First-principles data

1. Ag<sub>3</sub>SO<sub>4</sub>F (P-43m), sodium incorporated on the silver sublattice (Na<sub>Ag</sub>), on 1 of 12 sublattice sites: r2SCAN meta-GGA cell parameter a 4.983 angstrom, average distance from the dopant site to its 6 nearest neighbors 2.393 angstrom, change in cell volume per atom -0.707 %
2. BaAgSbSe<sub>3</sub> (P2<sub>1</sub>/m), magnesium incorporated on the antimony sublattice (Mg<sub>Sb</sub>), on 1 of 4 sublattice sites: r2SCAN meta-GGA cell parameter a 8.662 angstrom, cell length b 4.247 angstrom, unit-cell edge length c 9.546 angstrom, average distance from the dopant site to its 6 nearest neighbors 2.812 angstrom, change in cell volume per atom -0.697 %
3. Cd<sub>3</sub>ZnSSe<sub>3</sub> (Amm2): r2SCAN meta-GGA cell parameter a 4.195 angstrom, cell length b 8.423 angstrom, unit-cell edge length c 11.94 angstrom
4. ilmenite-type nickel titanate, rhodium incorporated on the titanium sublattice (Rh<sub>Ti</sub>), on 1 of 8 sublattice sites: r2SCAN meta-GGA (remark: not the ground state) cell parameter a 5.013 angstrom, unit-cell edge length c 13.75 angstrom, average distance from the dopant site to its 6 nearest neighbors 2.025 angstrom, change in cell volume per atom -0.276 %
5. Ti3Nb3Si4 (Amm2), Hf substituting for Ti (6-fold site), 1 in 9: GGA-PBEsol cell parameter a 3.463 angstrom, cell length b 9.406 angstrom, unit-cell edge length c 9.404 angstrom, average distance from the dopant site to its 6 nearest neighbors 2.649 angstrom, change in cell volume per atom 1.008 %
6. scheelite strontium tungstate (I4<sub>1</sub>/a), lutetium incorporated on the strontium sublattice (Lu<sub>Sr</sub>), with 25% lutetium: r2SCAN meta-GGA cell parameter a 5.341 angstrom, unit-cell edge length c 11.58 angstrom, average distance from the dopant site to its 8 nearest neighbors 2.372 angstrom, change in cell volume per atom -6.146 %
7. Ti3AlB4 (Pmmm), Cd substituting for Al, 1 in 4: r2SCAN meta-GGA cell parameter a 3.035 angstrom, cell length b 3.284 angstrom, unit-cell edge length c 8.358 angstrom, average distance from the dopant site to its 2 nearest neighbors 2.458 angstrom, change in cell volume per atom 1.513 %
8. 8H-silicon carbide (P6<sub>3</sub>mc), tin incorporated on the silicon sublattice (Sn<sub>Si</sub>) (site 4 of 4), with 3.12% tin: HSE06 hybrid DFT cell parameter a 3.089 angstrom, unit-cell edge length c 20.20 angstrom, average distance from the dopant site to its 4 nearest neighbors 2.067 angstrom, change in cell volume per atom 1.489 %
9. Ba<sub>2</sub>CuGa<sub>7</sub> (Cmm2): r2SCAN meta-GGA cell parameter a 6.342 angstrom, cell length b 6.348 angstrom, unit-cell edge length c 10.84 angstrom
10. NpSbSe (P4/nmm), arsenic incorporated on the selenium sublattice (As<sub>Se</sub>), on 1 of 8 sublattice sites: GGA-PBEsol cell parameter a 4.101 angstrom, unit-cell edge length c 8.415 angstrom, average distance from the dopant site to its 5 nearest neighbors 2.910 angstrom, change in cell volume per atom -0.450 %
11. inverse Heusler Fe<sub>2</sub>CoAl, gallium incorporated on the aluminum sublattice (Ga<sub>Al</sub>), on 1 of 8 sublattice sites: GGA-PBEsol cell parameter a 5.628 angstrom, average distance from the dopant site to its 8 nearest neighbors 2.439 angstrom, change in cell volume per atom 0.081 %
12. LaFe<sub>2</sub>AlO<sub>6</sub> (Imm2): r2SCAN meta-GGA cell parameter a 5.664 angstrom, cell length b 7.493 angstrom, unit-cell edge length c 5.180 angstrom, volumetric mass density 5.643 g/cm3, mean nearest-neighbor separation 1.942 angstrom, smallest interatomic separation 1.847 angstrom